Calculated properties

At the r2SCAN level, sulvanite-type copper tantalum selenide shows a volume per atom of 22.8 Å^3/atom.